DFT (PBEsol) gives Mg substitution for Si at the (110) TB in MnP-type NiSi (solute coverage of one atom per 0.68 nm²) (remark: not checked against measurements; the fracture surfaces are metastable) a Rice-Wang change in the work of separation per solute atom (negative if embrittling) (solute left where the cleavage finds it) of -0.49 eV.

RPBE predicts that S substituting for Cu at the (101)[010] symmetric tilt grain boundary in θ-CuAl2 (one solute atom per 0.92 nm²) (remark: not checked against measurements; a lower structure of the clean boundary exists) has a Rice-Wang change in the work of separation per solute atom (negative if embrittling) (solute at its most stable site on either fracture surface) of -1.69 eV.

RPBE predicts that B at the Rh/TaN coincidence phase boundary, (111) plane of Rh against the N-terminated (0001) plane of WC-type TaN (1 solute per 1.00 nm², 16:13 surface unit cell match, twist angle 13.9°, TaN strain 1.5% and 1.5%) (remark: the same calculation in r2SCAN missed its lab check; an idealized interface, with no sites tried inside the TaN; the fracture surfaces are metastable) has a Rice-Wang change in the work of separation per solute atom (negative if embrittling) (solute on the TaN fracture surface) of -0.58 eV.

DFT (r2SCAN) gives O solute atom at the Σ9 (114) symmetric tilt grain boundary about the [1-10] axis in body-centred cubic Mo (solute coverage of one atom per 0.84 nm²) (remark: only its sign was checked against measurements) a Rice-Wang change in the work of separation per solute atom (negative if embrittling) (solute left where the cleavage finds it) of -1.31 eV and a change in the work of separation per area (solute left where the cleavage finds it) of -0.25 J/m².

DFT (r2SCAN) gives chlorine at the coincidence-lattice interface between the (110) face of Mo and the (001) face of TiN (1 solute per 0.84 nm², 12:10 surface unit cell match, twist angle 26.2°, TiN strain -1.9% and -4.1%) (remark: this method missed its lab check; an idealized interface, with no sites tried inside the TiN; the fracture surfaces are metastable) a Rice-Wang change in the work of separation per solute atom (negative if embrittling) (solute on the TiN fracture surface) of -3.08 eV and a change in the work of separation per area (solute on the TiN fracture surface) of -0.59 J/m².

DFT (r2SCAN) gives substitutional Cl on the Ti site at the coherent C54 TiSi2(001)/O-terminated α-quartz SiO2(0001) interface (one solute atom per 0.59 nm², matched at 1:1 surface cells, rotated by 0.1°, SiO2 strained by -2.9% and -3.4%, with a the shortest axis and c the longest) (remark: this method missed its lab check; an idealized interface, with no sites tried inside the SiO2; may not be fully relaxed; the fracture surfaces are metastable; the host has moments that may be an artifact; the conductor would break within itself first; the bare oxygen-rich face may have a lower form) a Rice-Wang change in the work of separation per solute atom (negative if embrittling) (solute on the TiSi2 fracture surface) of -2.76 eV and a change in the work of separation per area (solute on the TiSi2 fracture surface) of -0.75 J/m².

DFT (PBEsol) predicts that Sc at the Σ9 (221)[1-10] symmetric tilt grain boundary in fcc Cu (one solute atom per 0.77 nm²) (remark: only its sign in r2SCAN was checked against measurements) has a Rice-Wang change in the work of separation per solute atom (negative if embrittling) (solute at its most stable site on either fracture surface) of -0.03 eV.

RPBE gives N at the coincidence interface of Ru(0001) with N-terminated WC-type TaN(0001) (1 solute per 1.01 nm², 16:13 surface unit cell match, twist angle 13.9°, TaN strain 2.2% and 2.2%) (remark: the same calculation in r2SCAN missed its lab check; an idealized interface, with no sites tried inside the TaN; the fracture surfaces are metastable) a Rice-Wang change in the work of separation per solute atom (negative if embrittling) (solute on the Ru fracture surface) of -2.16 eV.